Computed values

tetragonal AlInAs₂(100) [zincblende (110)]/tetragonal Cu₂CdGeSe₄(001) junction, fit 2 by r²SCAN+rVV10 => work of separation 0.468 J/m², shortest distance across 2.45 Å, interface dipole 0.351 eV
Cu on AlGaSb2(001) by DFT-r2SCAN => interface energy 0.828 J/m²
cubic La(100)/orthorhombic Ba₂PdF₆(100) junction by r²SCAN+rVV10 => shortest distance across 2.27 Å, interface dipole -1.64 eV
Ir(111)/YVO₄(100) by r²SCAN+rVV10 => spacing 2.04 Å
In₈SbAs₇ [F-43m, no. 216] by r²SCAN+rVV10 => net moment 0.00 μB per atom
β-AlIn₀.₂₅Ga₀.₇₅O₃/β-Al₀.₅In₀.₂₅Ga₁.₂₅O₃ on β-Ga₂O₃(010) by a dielectric-dependent hybrid + SOC => electron barrier from the first layer into the second -0.397 eV, computed first layer's gap 5.73 eV, computed second layer's gap 5.17 eV
triclinic In₄Sn₃O₁₂(001)/rhombohedral NaHoS₂(0001) junction by r²SCAN+rVV10 => work of separation 0.764 J/m², shortest distance across 2.13 Å, interface dipole 2.54 eV
cubic RbH(100)/sodalite-type Ca₄Al₆O₁₃(100) junction by r²SCAN+rVV10 => work of separation 0.912 J/m², shortest distance across 1.69 Å, interface dipole 0.157 eV
TaZr on a-Al₂O₃ by DFT-r2SCAN (remark: a learned potential made the glass) => work function of the parted electrode 3.39 eV, unrelaxed work of separation 3.44 J/m²
monoclinic Ag₂ZnSiO₄(010)/orthorhombic RuSb₂(010) junction by r²SCAN+rVV10 => work of separation 0.884 J/m², shortest distance across 2.02 Å, interface dipole 0.188 eV
3C-Ag(100)/vacancy-ordered double perovskite Cs₂ZrCl₆(100) junction, fit 4 by r²SCAN+rVV10 (remark: this method failed a lab check: work of separation) => work of separation 0.217 J/m²
orthorhombic SiS₂(100)/rhombohedral Sb₂Te₃(0001) junction by r²SCAN+rVV10 => work of separation 0.136 J/m², shortest distance across 3.74 Å, interface dipole -0.0608 eV
B1 HoAs(100)/tetragonal Ba₂ZnN₂(001) junction, fit 2 by r²SCAN+rVV10 (remark: this method failed a lab check: work of separation) => work of separation 0.621 J/m²
trigonal MgO₂H₂(0001)/cubic SiC₂N₄(111) heterojunction by r²SCAN+rVV10 with HSE06 band edges => valence offset (film less substrate) -1.01 eV, conduction offset (film less substrate) -0.0345 eV
Ge/Si₀.₄₆₈₇₅Ge₀.₅₃₁₂₅ on Si(001) by HSE06 + SOC => electron barrier from the first layer into the second -0.202 eV, hole barrier from the first layer into the second 0.505 eV, computed first layer's gap 0.455 eV, computed second layer's gap 0.758 eV
GaN channel with an a-Al₀.₆B₀.₄O₁.₅ dielectric by r²SCAN with hybrid band edges (remark: a learned potential made the glass) => hole barrier 1.74 eV
Hf5VC3 [C2/m] by DFT-r2SCAN => computed band gap 0.00 eV
face-centered cubic Al(111)/monoclinic SrBi₂O₄(100) junction by r²SCAN+rVV10 => shortest distance across 1.84 Å, interface dipole 1.41 eV
Fe(110)/BeO(10−10) by r²SCAN+rVV10 (remark: this method failed a lab check: a work of adhesion's change between two substrates) => work of separation 1.21 J/m², work of adhesion (at most twice the metal's surface energy) 1.21 J/m², contact angle 125 degrees [measured: Fe on BeO: work of adhesion = 0.97 J/m² (liquid metal, in He, sessile drop contact angle)]
Pt(111)/brookite-structured TiO₂(110) by r²SCAN+rVV10 => spacing 2.09 Å
Fm-3m KBr(110) on I41/amd CaCrO4(100) by r²SCAN+rVV10 with HSE06 band edges => valence offset (film less substrate) 1.13 eV, conduction offset (film less substrate) 3.09 eV
Pm-3m TmIn3(100) on P4/mmm TiAl(110) by r²SCAN+rVV10 => work of separation 2.19 J/m², shortest distance across 2.78 Å, contact potential -0.621 eV
M-NdNbO₄(010)/cubic Si(110) junction, fit 4 by r²SCAN+rVV10 => work of separation 1.24 J/m², shortest distance across 1.68 Å, interface dipole -1.22 eV
cubic CaTe(100)/orthorhombic Si₂N₂O(110) heterojunction by r²SCAN+rVV10 with HSE06 band edges => valence offset (film less substrate) 2.28 eV, conduction offset (film less substrate) -2.35 eV